We ran r2SCAN with spin–orbit coupling on As1 Ca1 N1 Sr2 (Imma, #74) (remark: The undoped crystal's own electrons and holes change the coefficient by 10 μV/K or more up to 10¹⁸ per cm³ at 900 K, and the second set's often at heavier doping and lower temperature too. Those values hang on the gap, and on giving electrons and holes the same relaxation time. r2SCAN usually makes a gap too narrow. HSE06 gives these bands a gap of 1.09 eV) and found that its intrinsic Seebeck coefficient at 600 K is -207 uV/K and its intrinsic Seebeck coefficient at 900 K is -154 uV/K.

When Co2B (Fddd) is calculated with PBEsol, the electrical resistivity at 300 K is 27.0 μΩ·cm. In experiments on Co2B (I4/mcm), the resistivity is 33 μΩ cm (298 K).

We ran r2SCAN+rVV10 on TeS2 (R-3m) (remark: has imaginary modes) and found that its wavenumber of the most imaginary phonon mode is -101 cm⁻¹, its maximum phonon wavenumber is 306 cm⁻¹ and its highest long-wavelength LO phonon frequency ωLO is 301 cm⁻¹.

When B5 Be6 Cs1 Na2 O15 (C2, #5) is calculated with r2SCAN, the rms displacement of Be along the a axis at 298 K is 0.092 Å, the RMS atomic displacement (Be, b axis, 298 K) is 0.081 Å, the rms displacement of Be along c at 298 K is 0.081 Å, the rms displacement of B along the a axis at 298 K is 0.089 Å, the RMS atomic displacement (B, b axis, 298 K) is 0.087 Å and the rms displacement of B along c at 298 K is 0.083 Å.

We ran r2SCAN on Na3 Np1 O4 (Fmmm, #69) and found that its root-mean-square displacement of Na along one axis at 298 K is 0.138 Å, its root-mean-square displacement of Np along one axis at 298 K is 0.067 Å and its root-mean-square displacement of O along one axis at 298 K is 0.091 Å.

When As4 Cd1 Mg1 Si2 (I-4, #82) is calculated with r2SCAN, the calculated lowest direct bandgap is 1.61 eV.

When electron carriers in full-Heusler Ru2TiSi is calculated with HSE06 with spin–orbit coupling, the highest power factor normalised by the relaxation time at 300 K is 8.0 ×10¹⁰ W/(m K² s), the highest power factor normalised by the relaxation time at 600 K is 22 ×10¹⁰ W/(m K² s) and the highest power factor normalised by the relaxation time at 900 K is 54 ×10¹⁰ W/(m K² s).

When Ba3 Mn1 Nb2 O9 (P-3m1, #164) is calculated with r2SCAN+U, the rms displacement of Ba along c at 298 K is 0.082 Å, the root mean square atomic displacement (Ba, ⊥ c, 298 K) is 0.082 Å, the rms displacement of Mn along c at 298 K is 0.072 Å, the root mean square atomic displacement (Mn, ⊥ c, 298 K) is 0.072 Å, the rms displacement of Nb along c at 298 K is 0.055 Å and the root mean square atomic displacement (Nb, ⊥ c, 298 K) is 0.059 Å.

We ran r2SCAN+U on rutile-type MnF2 and found that its rms displacement of Mn along c at 298 K is 0.083 Å, its root mean square atomic displacement (Mn, ⊥ c, 298 K) is 0.101 Å, its rms displacement of F along c at 298 K is 0.104 Å and its root mean square atomic displacement (F, ⊥ c, 298 K) is 0.132 Å.

We ran r2SCAN+U on Ni15 O24 Ti4 (P-3m1, #164) (remark: without LO-TO splitting) and found that its highest optical phonon frequency at Γ is 792 cm⁻¹.

When free holes in Al3 O7 Sr1 Y1 (Cmm2, #35) is calculated with HSE06 with spin–orbit coupling (remark: The holes are so heavy that they may hop rather than move in bands, which the calculation assumes), the 300 K Seebeck coefficient when doped to 1e+18 carriers per cubic centimeter is 705 uV/K, the 300 K Seebeck coefficient when doped to 1e+19 carriers per cubic centimeter is 506 uV/K, the 300 K Seebeck coefficient when doped to 1e+20 carriers per cubic centimeter is 308 uV/K and the 300 K Seebeck coefficient when doped to 1e+21 carriers per cubic centimeter is 114 uV/K.

We ran r2SCAN on Zr5C4N (R-3m) (remark: without LO-TO splitting) and found that its highest optical phonon frequency at Γ is 661 cm⁻¹.

When Nb2 O3 (R-3, #148) is calculated with r2SCAN with spin–orbit coupling (remark: The undoped crystal's own electrons and holes change the coefficient by 10 μV/K or more up to 10¹⁸ per cm³ at 300 K, up to 10²⁰ at 600 K and up to 10²⁰ at 900 K, and the second set's often at heavier doping and lower temperature too. Those values hang on the gap, and on giving electrons and holes the same relaxation time. r2SCAN usually makes a gap too narrow. HSE06 gives these bands a gap of 0.49 eV), the Seebeck tensor component Saa at 300 K without doping is 287 uV/K, the Seebeck tensor component Saa at 600 K without doping is 176 uV/K, the Seebeck tensor component Saa at 900 K without doping is 123 uV/K, the c-axis Seebeck coefficient αc (undoped, T = 300 K) is 278 uV/K, the c-axis Seebeck coefficient αc (undoped, T = 600 K) is 191 uV/K and the c-axis Seebeck coefficient αc (undoped, T = 900 K) is 161 uV/K.

When Zr3O (R-3c) is calculated with r2SCAN, the phonon energy ħω below which 50% of the resistivity ρ(77 K) arises is 16 meV.

When TlGeI3 (Pnma) is calculated with r2SCAN+rVV10 and r2SCAN, the strongest IR peak position is 44 cm⁻¹, the intensity of the strongest infrared line is 445 km/mol, the summed IR intensity ΣI_IR is 1049 km/mol and the highest polar longitudinal optical phonon frequency is 171 cm⁻¹.

When free holes in Ba4 F14 Zn3 (P-62m, #189) is calculated with HSE06 with spin–orbit coupling (remark: The holes are so heavy that they may hop rather than move in bands, which the calculation assumes), the 600 K Seebeck coefficient when doped to 1e+18 carriers per cubic centimeter is 930 uV/K, the 600 K Seebeck coefficient when doped to 1e+19 carriers per cubic centimeter is 731 uV/K, the 600 K Seebeck coefficient when doped to 1e+20 carriers per cubic centimeter is 532 uV/K and the 600 K Seebeck coefficient when doped to 1e+21 carriers per cubic centimeter is 330 uV/K.